Crystal	Symmetry	System	Functional	Result
Pb2OF2	P42/nmc, #137	constrained to the Sn2OF2 lattice	r2SCAN meta-GGA	calculated smallest direct gap 3.424 eV
ZnWO4	P2/c, #13	uniaxial strain ε = -1% along [001]	r2SCAN meta-GGA	energy relative to the unstrained cell 0.751 meV/atom; uniaxial stress, positive in tension -2.186 GPa
Fe9Al2Ga	P-3m1, #164	-	LDA (VWN)	net magnetic moment 1.7 μB per atom
C4H6N2Te2Si	Pmmn, #59	1 GPa	r2SCAN+D3(BJ)	calculated band gap 2.7 eV
Hf5ZrMnCd5	Imm2, #44	-	DFT (PBEsol)	calculated band gap 0.0 eV
Rb2AgYF6	Fm-3m, #225	constrained to the Rb2KYF6 lattice	r2SCAN meta-GGA	median energy of the optical transitions 13.80 eV
Li2SiF6	P321, #150	constrained to the Li2GeF6 lattice	r2SCAN meta-GGA	mean electron effective mass 0.65 electron masses
Li7TaO6	R3	-	HSE06 hybrid DFT	calculated band gap 6.1 eV